Compound & Space group & System & Method & Remark & Result \\
\hline
GdCo$_{12}$B$_{6}$ (gadolinium cobalt boride) & R$\bar{3}$m & (0001) surface plane, slab: large & r2SCAN meta-GGA & - & meta-GGA (r2SCAN) adsorption energy for *Cl -2.039 eV \\
intermetallic Ti$_{3}$Re$_{2}$Cu & P4/mmm & (110) surface plane & r2SCAN meta-GGA & - & meta-GGA (r2SCAN) adsorption energy for *Cl -2.42 eV; OH adsorption energy (r2SCAN) -2.04 eV; atomic chlorine adsorption energy minus OH adsorption energy from the r²SCAN meta-GGA -0.38 eV \\
intermetallic Ti$_{2}$Cu & I4/mmm & (001) surface plane & r2SCAN meta-GGA & - & meta-GGA (r2SCAN) adsorption energy for *Cl -2.967 eV \\
Ti2ZnN & Cmcm & - & r2SCAN meta-GGA & −2.52 eV on another face & meta-GGA (r2SCAN) adsorption energy for *Cl -1.869 eV \\
BiCu$_{7}$O$_{12}$ (bismuth copper oxide) & Im$\bar{3}$ & (100) surface plane & r2SCAN meta-GGA & - & meta-GGA (r2SCAN) adsorption energy for *Cl 0.01 eV \\
Ti$_{2}$FeSi$_{2}$ (titanium iron silicide) & C2/m & (010) surface plane, slab: large & r2SCAN meta-GGA & - & meta-GGA (r2SCAN) adsorption energy for *Cl -3.04 eV; OH adsorption energy (r2SCAN) -2.73 eV; atomic chlorine adsorption energy minus OH adsorption energy from the r²SCAN meta-GGA -0.303 eV \\
intermetallic MnCo$_{2}$Al$_{4}$ & R$\bar{3}$m & (0001) surface plane & r2SCAN meta-GGA & - & meta-GGA (r2SCAN) adsorption energy for *Cl -1.811 eV \\
Hg2SeS & P-4m2 & (112) surface, slab: large & r2SCAN meta-GGA & - & meta-GGA (r2SCAN) adsorption energy for *Cl 0.95 eV \\
intermetallic ZrCu$_{4}$Ag & F$\bar{4}$3m & (111) surface plane, slab: large & r2SCAN meta-GGA & - & meta-GGA (r2SCAN) adsorption energy for *Cl -1.95 eV; OH adsorption energy (r2SCAN) -1.31 eV; atomic chlorine adsorption energy minus OH adsorption energy from the r²SCAN meta-GGA -0.632 eV \\
TmVO$_{3}$ (thulium vanadium oxide) & Pnma & (121) surface plane & r2SCAN meta-GGA & - & meta-GGA (r2SCAN) adsorption energy for *Cl -2.16 eV \\
ZrNiBC & P4/nmm & (001) surface plane, slab: large & r2SCAN meta-GGA & - & meta-GGA (r2SCAN) adsorption energy for *Cl -1.44 eV \\
W2Si & I4/mcm & slab: large & r2SCAN meta-GGA & −2.59 eV on another face & meta-GGA (r2SCAN) adsorption energy for *Cl -2.18 eV \\